Computed values

| Compound | Space group | Functional | Volume [Å^3/atom] |
|---|---|---|---|
| KBa4B3N6 | #229 | r2SCAN meta-GGA | 19 |
| KHTe | #160 | r2SCAN+rVV10 | 30 |
| Nb2WO6(SeO4)2 | C2 | HSE06+D3 | 14 |
| Mg2Rh3Ir3C | #160 | r2SCAN meta-GGA | 14 |